DFT results

Within DFT-HSE06, the neutral point defect Ge_i in ordered Sn0.5Ge0.5Si2N4 (No. 82) (28-atom cell) is found to have a theoretical widest DOS gap near the Fermi level E_F of 1.235 eV and a theoretical HOMO-LUMO gap of 1.235 eV.